Simulation summary

## AlN(0001) contacted by YPt$_{2}$
r²SCAN with HSE06 band edges results
remark: this method failed its lab check
barrier height Φ$_{Bn}$: 3.01 eV
barrier height Φ$_{Bp}$: 2.60 eV

## a-Er$_{2}$Ti$_{2}$O$_{7}$/GaN insulator-semiconductor interface
r²SCAN with hybrid band edges results
remark: a learned potential made the glass; this method failed a lab check: barrier for electrons; 4f levels left out
electron tunneling barrier: 1.224 eV

## Si(100) contacted by Mo$_{3}$Si, with F segregation
r²SCAN with HSE06 band edges results
remark: this method failed its lab check
barrier height Φ$_{Bn}$: 0.52 eV
barrier height Φ$_{Bp}$: 0.60 eV

## Bi(0001)–lithium metasilicate-type Li$_{2}$SiO$_{3}$(100) interface
r²SCAN+rVV10 with HSE06 band edges results
barrier height Φ$_{Bn}$: 4.07 eV

## Tl(0001)–wurtzite-type AlN(10$\bar{1}$0) interface
r²SCAN+rVV10 with HSE06 band edges results
barrier height Φ$_{Bn}$: 2.90 eV

## PaAs$_{2}$(101) contact to InS(010)
r²SCAN+rVV10 with HSE06 band edges results
remark: this method failed a lab check: a barrier's change between two metals on one substrate
barrier height Φ$_{Bn}$: 0.25 eV
barrier height Φ$_{Bp}$: 1.63 eV

## amorphous Ge0.6Mg0.4O1.6 on 4H-SiC
r²SCAN with hybrid band edges results
remark: a learned potential made the glass; this method failed a lab check: barrier for electrons
electron tunneling barrier: 0.125 eV

## Ag(001)–Hf-terminated orthorhombic perovskite-type SrHfO$_{3}$(101) interface
r²SCAN+rVV10 with HSE06 band edges results
barrier height Φ$_{Bn}$: 2.29 eV

## a-AlO$_{1.29}$N$_{0.14}$/3C-SiC insulator-semiconductor interface
r²SCAN with hybrid band edges results
remark: a learned potential made the glass; this method failed its lab check
electron tunneling barrier: 2.34 eV
hole tunneling barrier: 1.918 eV

## Mo$_{2}$N(101) contact to CuInTe$_{2}$(110)
r²SCAN+rVV10 with HSE06 band edges results
remark: this method failed a lab check: a barrier's change between two metals on one substrate
barrier height Φ$_{Bn}$: 0.62 eV
barrier height Φ$_{Bp}$: 0.21 eV

## Cu(111)–delafossite-type CuAlO$_{2}$(01$\bar{1}$2) interface
r²SCAN+rVV10 with HSE06 band edges results
barrier height Φ$_{Bn}$: 1.65 eV

## a-La$_{0.7}$Mg$_{0.3}$O$_{1.35}$/GaN insulator-semiconductor interface
r²SCAN with hybrid band edges results
remark: a learned potential made the glass; this method failed a lab check: barrier for electrons
electron tunneling barrier: 1.44 eV

## ErSi on Si(111), with segregated P
r²SCAN with HSE06 band edges results
remark: this method failed its lab check; 4f levels left out
barrier height Φ$_{Bn}$: 0.37 eV
barrier height Φ$_{Bp}$: 0.75 eV

## a-Si$_{0.7}$Hf$_{0.3}$O$_{2}$/4H-SiC insulator-semiconductor interface
r²SCAN with hybrid band edges results
remark: a learned potential made the glass; this method failed a lab check: barrier for electrons
electron tunneling barrier: 2.139 eV

## NbB on SiGe(110)
r²SCAN with HSE06 band edges results
remark: this method failed its lab check
barrier height Φ$_{Bn}$: 0.58 eV
barrier height Φ$_{Bp}$: 0.45 eV

## AlGaAs$_{2}$(110) contacted by Gd
r²SCAN with HSE06 band edges results
remark: this method failed a lab check: a barrier's change between two contacts on one III–V crystal; this method failed a lab check: a barrier's change between two nitrides or other such compounds on Si or Ge; 4f levels left out
barrier height Φ$_{Bn}$: 0.76 eV
barrier height Φ$_{Bp}$: 0.98 eV

## InGaAs$_{2}$(001) contacted by YNi$_{3}$
r²SCAN with HSE06 band edges results
remark: this method failed its lab check
barrier height Φ$_{Bn}$: -0.35 eV
barrier height Φ$_{Bp}$: 0.87 eV

## P42/mnm MoO2(100) on I4/mmm Ba4As2O(101)
r²SCAN+rVV10 with HSE06 band edges results
remark: this method failed a lab check: a barrier's change between two metals on one substrate
barrier height Φ$_{Bn}$: 1.02 eV
barrier height Φ$_{Bp}$: 0.12 eV

## Cu(111) on SrO-ended SrTiO3(001) (cubic perovskite structure)
r²SCAN+rVV10 with HSE06 band edges results
barrier height Φ$_{Bn}$: 1.49 eV

## TiN(110)/1L ZrNCl contact
r²SCAN+rVV10 with HSE06 band edges results
remark: the sheet didn't stay whole; this method failed a lab check: a barrier's change between two contacts, against spectra
barrier height Φ$_{Bn}$: -0.11 eV
barrier height Φ$_{Bp}$: 2.991 eV

## Si(110) contacted by PtCoO$_{2}$
r²SCAN with HSE06 band edges results
remark: this method failed its lab check
barrier height Φ$_{Bn}$: 0.04 eV
barrier height Φ$_{Bp}$: 1.08 eV

## 3C-SiC(110) contacted by ScIn$_{3}$
r²SCAN with HSE06 band edges results
remark: this method failed its lab check
barrier height Φ$_{Bn}$: 0.74 eV
barrier height Φ$_{Bp}$: 1.48 eV

## Al(111) on MgF2(110) (rutile structure)
r²SCAN+rVV10 with HSE06 band edges results
barrier height Φ$_{Bn}$: 2.22 eV

## WN(0001) contact to GeS(100)
r²SCAN+rVV10 with HSE06 band edges results
remark: this method failed a lab check: a barrier's change between two metals on one substrate
barrier height Φ$_{Bn}$: 0.87 eV
barrier height Φ$_{Bp}$: 0.82 eV